DFT results

Within r2SCAN, Hf₄Co₂NiPd (space group Pmm2) (1:1 superlattice) is found to have an average distance between Pd and its 9 nearest neighbours of 2.736 angstrom.